Computed values

DFT (r2SCAN) run on amorphous In-Ga-Zn-O (In:Ga:Zn = 3:2:1), O atom (bonded to 1 In, 2 Ga and 1 Zn; 3.28 Å from the defect) at an O vacancy (charge 0; the missing O was bonded to 2 In, 1 Ga and 1 Zn; nearest metals Ga at 1.5 Å, In at 2.1 Å, In at 2.6 Å, Zn at 2.9 Å and Zn at 3.0 Å) (remark: not checked against measurements; a learned potential made the glass; with the core hole its sign may differ) finished: O 1s XPS binding energy shift (initial-state approximation) referenced to the mean of all O sites in the defect-free film = 0.27 eV, O 1s BE shift (initial state only, same atom, defective minus pristine) = 0.10 eV
HSE06 ΔSCF on r2SCAN+rVV10 geometries run on (101) face of alpha-cristobalite SiO2 carrying 4.9 hydroxyls per square nanometre as single silanols, surface O atom (bonded to H and Si, and to Al of the adsorbate; 0.1 Å below the adsorbate-free surface's top heavy atom) beside the adsorbed product of the step O-AlEt2* + O3 → O-AlEt(OOOEt)* (earlier: AlEt3 monomer binds at O-H and loses Et as C2H6), at a coverage of 0.61/nm² (remark: its lab check passed, but had no case like this; the product may have lower forms) finished: binding energy Eb of the oxygen 1s level with respect to the vacuum level of the surface without adsorbates (calibrated to one measured line) = 539.92 eV, binding energy offset of the oxygen 1s photoemission peak from the substrate's own peak = 1.97 eV
r2SCAN+rVV10 run on (Sr, Nb) co-doped monoclinic HfO2 (P21/c) with 6.25% Sr and 12.5% Nb on the cation sites, unstressed, disorder represented by a single Hf26Nb4Sr2O64 quasirandom cell (remark: not checked against measurements) finished: calculated bandgap energy (counting any defect levels) = 3.4 eV
RPBE run on diffusion of the N self-interstitial along the Σ17 (410)[001] symmetric tilt grain boundary in rock-salt TiN (remark: not checked against measurements) finished: migration energy barrier in the [001] direction = 1.00 eV
DFT (r2SCAN) run on InP [F-43m], Ge on P's site at the P core of the 90° Shockley partial, Burgers vector 1/6⟨112⟩, line along ⟨110⟩, glide plane (111), core structure: glide set, with the double-period reconstruction, one defect per 16.7 Å of line finished: nearest-neighbor distance of Ge at the dislocation core, charge state -1 = 2.38 Å, Löwdin charge on Ge at the dislocation core in charge state -1 = -0.16 e, separation between the most favourable binding site and the centre of the dislocation core in charge state -1 = 0.7 Å, excess Voronoi cell volume in the defect-free core at its preferred segregation site (charge state -1) = -4.6 %
r2SCAN+rVV10 run on wurtzite-phase Ga0.67Sc0.33N (0001) layer between two grounded N-terminated VN (111) contacts, 8 cation layers thick, ordered alloy with zigzag minority-cation chains, rock-salt VN strained to match the film, abrupt single-domain model, interface with the polarization pointing away from it (remark: not checked against measurements; an electrode reconstructed) finished: area-normalised count of contacts from film scandium to electrode vanadium = 7.0 per nm², shortest Sc(film)–V(electrode) distance = 2.95 Å, mean contact distance between the film's scandium and the electrode's vanadium atoms = 3.36 Å
DD-PBE0 on HSE06 geometries run on m-hafnium dioxide, pair made of Ta at the Hf position and C at the O position, charge 0, spin 1/2, on the O site with 4 Hf at a mean 2.20 Å, about C1 symmetry, nucleus: O with 3 Hf at 2.04 to 2.15 Å, 2.9 Å from the atom with the most spin (remark: this charge is never the stable one) finished: ¹⁷O isotropic hyperfine coupling constant = -8.44 MHz, ¹⁷O dipolar hyperfine coupling T (A∥ = a_iso + 2T) = -4.21 MHz, nuclear quadrupole coupling constant of ¹⁷O = -0.66 MHz, atomic spin population (Voronoi partitioning) = 0.028 electrons
DFT (r2SCAN) run on HfZrO4 [Pc], vacancy of Hf, net spin 0 μB at charge -2 and 1 μB at charge -3, in a metastable form at charge -3 (remark: one charge is never the lowest (negative U); from an extrapolated curve; such values missed their lab check) finished: Franck–Condon energy EFC in final charge state -2, from the ground-state geometry of initial charge state -3 = 1.73 eV, Franck–Condon energy EFC in final charge state -3, from the ground-state geometry of initial charge state -2 = 4.11 eV
transition-state theory with Eckart tunneling on r2SCAN-D4//ωB97X-D3(BJ) run on reaction of WCl6 with PH3 to form W(PH2)Cl5 and HCl in the gas phase (remark: the same calculation in ωB97M-V missed its lab check on rates) finished: common logarithm of the high-pressure limiting rate coefficient in cm³ molecule⁻¹ s⁻¹ at 100 °C = -32.1, common logarithm of the high-pressure limiting rate coefficient in cm³ molecule⁻¹ s⁻¹ at 200 °C = -28.0, common logarithm of the high-pressure limiting rate coefficient in cm³ molecule⁻¹ s⁻¹ at 300 °C = -25.3, common logarithm of the high-pressure limiting rate coefficient in cm³ molecule⁻¹ s⁻¹ at 400 °C = -23.4
DFT (r2SCAN) run on m-zirconium oxide, Sn at the Zr position, N↑ − N↓ equivalent to 0 μB at q = 0 and 1 μB at q = -1 (remark: one charge is never the lowest (negative U); such energies were too low in their lab check) finished: Franck-Condon photoionization energy for electron release from charge -1 = 1.31 eV
transition-state theory on r2SCAN+rVV10 run on clean InN(11-20) surface, reaction NH3(g) → NH2* + H* (dissociative adsorption; NH2 goes to the In atom and H to the N atom) at two bonded surface atoms (bare In and bare N), 1.40 nm² surface cell (remark: this method missed its lab check on barriers) finished: log10 of the rate in s⁻¹ per unoccupied site for gas-phase reactant at 1 Torr crossing the barrier at 550 °C = 4.8, log10 of the rate in s⁻¹ per unoccupied site for gas-phase reactant at 1 Torr crossing the barrier at 700 °C = 4.6, log10(k/s⁻¹) from the adsorbed state at 400 °C = 5.2, log10(k/s⁻¹) from the adsorbed state at 550 °C = 6.7, log10(k/s⁻¹) from the adsorbed state at 700 °C = 7.8
LAK on r2SCAN geometries run on amorphous In-Ga-Zn-O (In:Ga:Zn = 1:3:6), O atom (bonded to 2 Ga and 1 Zn; 3.21 Å from the defect) at an O vacancy with one H 3.7 Å away (charge -1; as H on metal; the missing O was bonded to 1 Ga and 3 Zn; the metals nearest to the vacant site are Ga at 1.3 Å, Ga at 1.7 Å, Zn at 2.3 Å, Zn at 3.3 Å and Zn at 3.4 Å) (remark: such values missed their lab check; a learned potential made the glass; metals trap two of the electrons, and in HSE06 such forms are almost never as stable as charge +1) finished: ¹⁷O C_Q = 4.16 MHz
PBE0-D3(BJ)//ωB97X-D3(BJ) run on abstraction reaction Sn(CH3)4 + CF3 → Sn(CH2)(CH3)3 + CHF3 in the gas phase finished: heat of reaction ΔH at 298 K = -8.7 kJ mol⁻¹
DFT (PBEsol) run on grain boundary diffusion of N along the Σ5 (310)[001] symmetric tilt grain boundary in fcc Cu (remark: the same calculation in r2SCAN missed its lab check) finished: energy of substitutional N above the most favourable N configuration there = 0.88 eV, energy of interstitial N above the most favourable N configuration there = 0.00 eV
DFT (PBEsol) run on α-PbO2-type (TiO2)_16 cell with B occupying 1 and Ta occupying 1 of the Ti positions, lowest-energy configuration found, zero stress (remark: the same calculation in r2SCAN+rVV10 missed its lab check; the rutile cell can't hold a distortion that may lower it; these methods wrongly put other TiO2 phases below rutile; the α-PbO2-type cell's phonons weren't tested) finished: energy relative to rutile = -5.8 meV per formula unit
r2SCAN-D4/SMD//B3LYP-D4 run on the aqueous oxidation of the Si-Si bond of SiH(OSiH3)(SiH3)-SiH3 (a cluster model of silicon's native oxide) by H2O2 with NH3, 3 further explicit waters, etchant at 1 mol/L, its parts already together, multistep oxidation (remark: this method missed its lab check) finished: ΔG of the reactant complex vs. separated reactants (25 °C) = 31.8 kJ mol⁻¹, Gibbs free energy of the intermediate (adduct) relative to the separated reactants at 25 °C = 25.2 kJ mol⁻¹, free energy of the second transition state (Si–O bond forming, Si–Si and O–O bonds breaking, hydrogen transfer) with respect to the isolated reactants at 25 °C = 11.0 kJ mol⁻¹, ΔGPC relative to isolated reactants (T = 25 °C) = -501.1 kJ mol⁻¹